Q: What does r²SCAN give for TiPdGe (P-62m, No. 189)?
A: The unscreened Drude plasma energy is 1.55 eV, the minimum unscreened plasma energy over polarizations is 1.31 eV, the lowest plasmon energy is 17.71 eV, the solar absorptance of an opaque sample is 46 %, the luminous transmittance T_lum for a 10 nm thin film is 23 % and the energy width ΔE of the hyperbolic window is 0.00 eV.

Q: What does r²SCAN give for CmIrH₆ (R-3m, No. 166)?
A: The total magnetic moment is 0.00 μB per formula unit.

Task: estimate the r²SCAN result for Ti₂Co₄GaGe (R-3m, No. 166).
Answer: electric field gradient asymmetry η at the germanium nucleus 0.00, magnitude of the Ge quadrupole coupling constant 1.65 MHz and frequency of the uppermost Ge NQR line 0.275 MHz

Task: estimate the r²SCAN+U result for LaBi₄Fe₅O₁₅ (P1, No. 1).
Answer: electron effective mass at 8° from the normal to the ac plane 3.7 m_e and effective mass mn* for electrons 2° away from the a axis 4.5 m_e